Computed values

| Crystal | Space group | System | Theory | Remark | Result |
|---|---|---|---|---|---|
| AlN | - | Li_{Al}–Ca_{Al} complex, charge 0, spin 1/2, about C1 symmetry, nucleus: N with 1 N at 1.39 Å, 2 Al at 1.99 to 2.01 Å, 1 Li at 2.04 Å and 1 Ca at 2.48 Å, with the most spin | PBEsol on HSE06 geometries | - | isotropic ¹⁴N hyperfine coupling a 9.93 MHz; axial ¹⁴N hyperfine coupling b (A∥ = a + 2b) 19.2 MHz; net spin on the atom (in its Voronoi cell) 0.372 electrons |
| zinc-blende BN | - | point defect Co_{B}, charge +1, spin 1/2, about Cs symmetry, nucleus: N with 3 B at 1.56 to 1.57 Å and 1 Co at 1.75 Å, 1.75 Å from the atom with the most spin, mean of 2 alike | DFT-HSE06 | - | isotropic ¹⁴N hyperfine coupling a -3.17 MHz; axial ¹⁴N hyperfine coupling b (A∥ = a + 2b) -3.71 MHz; quadrupole coupling eQVzz/h of ¹⁴N 2.11 MHz; field-gradient asymmetry η 0.13; net spin on the atom (in its Voronoi cell) -0.047 electrons; net s spin on the atom (in its PAW sphere) -0.002 electrons |
| GaN | - | Ca_{Ga}–As_{N} complex, charge +2, spin 1/2, about C1 symmetry, nucleus: N with 1 As at 1.88 Å, 2 Ga at 1.95 to 1.96 Å and 1 Ca at 2.22 Å, 1.88 Å from the atom with the most spin | PBEsol on HSE06 geometries | - | isotropic ¹⁴N hyperfine coupling a 2.32 MHz; axial ¹⁴N hyperfine coupling b (A∥ = a + 2b) 5.07 MHz; quadrupole coupling eQVzz/h of ¹⁴N 3.49 MHz; net spin on the atom (in its Voronoi cell) 0.098 electrons |
| beta-N4Si3 | - | Si_{N}–C_{N} complex, charge -1, spin 1/2, on the N site with 3 Si at a mean 1.73 Å and the N site with 3 Si at a mean 1.73 Å, about C1 symmetry, nucleus: N with 3 Si at 1.71 to 1.75 Å, 1.75 Å from the atom with the most spin | PBEsol on HSE06 geometries | this charge is never the stable one | isotropic ¹⁴N hyperfine coupling a 44.4 MHz; axial ¹⁴N hyperfine coupling b (A∥ = a + 2b) 1.83 MHz; quadrupole coupling eQVzz/h of ¹⁴N -1.88 MHz; net spin on the atom (in its Voronoi cell) 0.052 electrons |
| Si2N2O | Cmc21 | Al on Si's site next to F on O's site, charge -1, spin 1/2, about C1 symmetry, nucleus: N with 3 Si at 1.72 to 1.75 Å, 1.75 Å from the atom with the most spin | DFT-HSE06 | this charge is never the stable one | isotropic ¹⁴N hyperfine coupling a 8.53 MHz; axial ¹⁴N hyperfine coupling b (A∥ = a + 2b) 1.10 MHz; quadrupole coupling eQVzz/h of ¹⁴N -2.40 MHz; field-gradient asymmetry η 0.18; net spin on the atom (in its Voronoi cell) 0.022 electrons; net s spin on the atom (in its PAW sphere) 0.003 electrons |